Computed values

## Fe1 O2 Rb1 (P212121)
r2SCAN+U results
formation energy from the elements: -1.78 eV per atom

## Ge1 Mn1 O4 (I41md)
r²SCAN results
formation energy from the elements: -1.91 eV per atom

## O4 Ta1 Tl1 (I41md)
r2SCAN+rVV10 results
formation energy from the elements: -2.13 eV per atom

## Au2 La2 Sn1 Zn1 (Pmc21)
r²SCAN results
formation energy from the elements: -0.83 eV per atom

## UTc3C (Pm-3m)
r²SCAN results
formation energy from the elements: -0.22 eV per atom

## Cs2NaGaSb2 (Ibam)
PBE results
formation energy from the elements: -0.47 eV per atom

## Ba1 Mn2 P2 (I4/mmm)
r2SCAN+rVV10 results
formation energy from the elements: -1.06 eV per atom

## Na3 Rb2 Se4 Tl1 (P42/mcm)
r2SCAN+rVV10 results
formation energy from the elements: -1.09 eV per atom

## B2O3 (Pc)
r²SCAN results
formation energy from the elements: -2.52 eV per atom
experiment: B2O3 (hexagonal, P3121): formation enthalpy -1273.5 kJ/mol, or -2.6398 eV/atom (298 K)

## La2 S5 Sn1 (Pbam)
PBE results
formation energy from the elements: -1.54 eV per atom

## Mg2 N2 Zn1 (C2/m)
HSE06 results
formation energy from the elements: -0.48 eV per atom

## thortveitite-type Zn2P2O7
HSE06 results
formation energy from the elements: -2.10 eV per atom
experiment: Zn2P2O7 (C2/c): formation enthalpy -600 kcal/mol (single crystal, 298.15 K)